Simulation summary

Calculations on Ta(NtBu)(NEt2)3 adsorbed on bare AlN(10-10) (molecular adsorption, coverage 0.59 nm⁻²) with rev-vdW-DF2//r2SCAN+rVV10 (remark: not checked against measurements; partly dissociated, with a bond stretched by over 18%) yield an E$_{ad}$ (negative values indicate attraction to the surface) of -4.08 eV.